When LaTaN2F2 [Cmc21] is calculated with SevenNet-l3i5 (machine-learned potential), the shear modulus (VRH average) is 32.52 GPa, the Young's modulus (Voigt–Reuss–Hill average) is 85.22 GPa, the Voigt-Reuss-Hill Poisson ratio ν_VRH is 0.310, the isotropic aggregate V_P is 4.082 km s⁻¹, the isotropic aggregate V_S is 2.141 km s⁻¹ and the Debye temperature derived from elastic moduli is 288.7 K.
We ran PET-OMat-S (machine-learned potential) on Ru2GeSi [P21] and found that its shear modulus (VRH average) is 78.09 GPa and its Young's modulus (Voigt–Reuss–Hill average) is 204.5 GPa.
When Si6C4SnGe [P1] is calculated with MACE-MPA-0 (machine-learned potential), the shear modulus (VRH average) is 56.36 GPa, the Young's modulus (Voigt–Reuss–Hill average) is 147.7 GPa, the highest Γ-point phonon frequency of the simulation cell is 635.2 1/cm, the Voigt-Reuss-Hill Poisson ratio ν_VRH is 0.311, the isotropic aggregate V_P is 7.144 km s⁻¹ and the isotropic aggregate V_S is 3.744 km s⁻¹.
We ran PET-OMAD-S (machine-learned potential) on the Mg-Cu compound MgCu3 [R-3m] and found that its shear modulus (VRH average) is 30.67 GPa, its Young's modulus (Voigt–Reuss–Hill average) is 83.57 GPa, its elastic stiffness constant C11 is 155.2 GPa, its elastic stiffness constant C12 is 70.35 GPa, its elastic stiffness constant C13 is 64.27 GPa and its elastic stiffness constant C33 is 207.3 GPa.
When Fe3Rh3Si2Ge [P-6] is calculated with SevenNet-l3i5 (machine-learned potential), the shear modulus (VRH average) is 40.07 GPa, the Young's modulus (Voigt–Reuss–Hill average) is 110.6 GPa, the highest Γ-point phonon frequency of the simulation cell is 399.9 1/cm, the Voigt-Reuss-Hill Poisson ratio ν_VRH is 0.380, the isotropic aggregate V_P is 5.058 km s⁻¹ and the isotropic aggregate V_S is 2.227 km s⁻¹.
We ran PET-OMat-S (machine-learned potential) on Pt3Pd3SiGe2 [P-6] and found that its shear modulus (VRH average) is 45.46 GPa, its Young's modulus (Voigt–Reuss–Hill average) is 125.4 GPa, its highest Γ-point phonon frequency of the simulation cell is 351.4 1/cm and its mixing energy relative to PtPdSi and PtPdGe in the P-62m structure is 6.922 meV per atom.
When In6P2Sb3As [Pmm2] is calculated with SevenNet-l3i5 (machine-learned potential), the shear modulus (VRH average) is 18.91 GPa, the Young's modulus (Voigt–Reuss–Hill average) is 49.59 GPa, the highest Γ-point phonon frequency of the simulation cell is 299.6 1/cm, the mixing energy relative to In3PAs2 and In3PSb2 in the Pmm2 structure is 3.405 meV per atom, the Voigt-Reuss-Hill Poisson ratio ν_VRH is 0.311 and the calculated Vickers hardness (empirical relation) is 2.856 GPa.
When VRuO4 (vanadium ruthenium oxide) [P21/c] is calculated with SevenNet-0 (machine-learned potential), the shear modulus (VRH average) is 66.52 GPa and the Young's modulus (Voigt–Reuss–Hill average) is 183.7 GPa.
When the Mg-Ag compound MgAg2 [Immm] is calculated with EAM (force field) (remark: doubtful: it relaxed to a cell whose proportions differ from the given one's by over 8%), the shear modulus (VRH average) is 17.42 GPa, the Young's modulus (Voigt–Reuss–Hill average) is 48.45 GPa, the Voigt-Reuss-Hill Poisson ratio ν_VRH is 0.391, the isotropic aggregate V_P is 3.687 km s⁻¹, the isotropic aggregate V_S is 1.562 km s⁻¹ and the Debye temperature derived from elastic moduli is 198.4 K.
When Hg5Se2Te3 [C2] is calculated with PET-OMat-S+D3(BJ) (machine-learned potential), the shear modulus (VRH average) is 13.16 GPa and the Young's modulus (Voigt–Reuss–Hill average) is 35.73 GPa.
When BaSr3Sn4O8 (barium strontium tin oxide) [P1] is calculated with SevenNet-l3i5+D3(BJ) (machine-learned potential), the shear modulus (VRH average) is 23.80 GPa, the Young's modulus (Voigt–Reuss–Hill average) is 61.05 GPa, the highest Γ-point phonon frequency of the simulation cell is 457.0 1/cm, the Voigt-Reuss-Hill Poisson ratio ν_VRH is 0.283, the isotropic aggregate V_P is 3.674 km s⁻¹ and the isotropic aggregate V_S is 2.022 km s⁻¹.
We ran MACE-MPA-0 (machine-learned potential) on AlIn2NP2 [Pm] and found that its shear modulus (VRH average) is 31.17 GPa, its Young's modulus (Voigt–Reuss–Hill average) is 82.67 GPa, its highest Γ-point phonon frequency of the simulation cell is 560.6 1/cm, its mixing energy relative to In3NP2 and Al3NP2 in the Pm structure is 44.58 meV per atom, its Voigt-Reuss-Hill Poisson ratio ν_VRH is 0.326 and its calculated Vickers hardness (empirical relation) is 4.707 GPa.
When LiZnSb (lithium zinc antimonide) [F-43m] is calculated with r²SCAN, the shear modulus (VRH average) is 31.36 GPa, the Young's modulus (Voigt–Reuss–Hill average) is 77.01 GPa, the elastic stiffness constant C11 is 80.17 GPa, the elastic stiffness constant C12 is 30.69 GPa, the elastic stiffness constant C44 is 36.74 GPa and the Voigt-Reuss-Hill Poisson ratio ν_VRH is 0.228.
When V2NbB2C [P-3m1] is calculated with MACE-MPA-0 (machine-learned potential), the shear modulus (VRH average) is 153.3 GPa, the Young's modulus (Voigt–Reuss–Hill average) is 389.4 GPa, the elastic stiffness constant C11 is 464.5 GPa, the elastic stiffness constant C12 is 173.1 GPa, the elastic stiffness constant C13 is 206.7 GPa and the elastic stiffness constant C33 is 436.4 GPa.
When Cs2SnI6 (cesium tin iodide) [Fm-3m] is calculated with LDA (remark: doubtful), the shear modulus (VRH average) is 6.08 GPa, the Young's modulus (Voigt–Reuss–Hill average) is 16.31 GPa, the elastic stiffness constant C11 is 20.16 GPa, the elastic stiffness constant C12 is 15.43 GPa, the elastic stiffness constant C44 is 11.22 GPa and the Voigt-Reuss-Hill Poisson ratio ν_VRH is 0.340.
We ran MACE-MPA-0 (machine-learned potential) on Na2TaNbO6 [R3] and found that its shear modulus (VRH average) is 57.65 GPa, its Young's modulus (Voigt–Reuss–Hill average) is 147.4 GPa, its elastic stiffness constant C11 is 208.4 GPa, its elastic stiffness constant C12 is 68.81 GPa, its elastic stiffness constant C13 is 64.17 GPa and its elastic stiffness constant C33 is 186.7 GPa.